Computed values

InPt2Mg2 [P4/mbm, No. 127] by r2SCAN -> V/N 18 Å3/atom